Crystal  Symmetry  System  Method  Average DOS within approximately ±0.2 eV of the Fermi level [states/eV per atom]
NiAuSn2  Pmmn  (001) surface, 9.0 Å film  DFT (r2SCAN)  0.582